DFT results

formula  space group  theory  remark  calculated direct band gap [eV]
rhombohedral DySbTe3  R3m, rhombohedral  HSE06  4f levels left out  1.10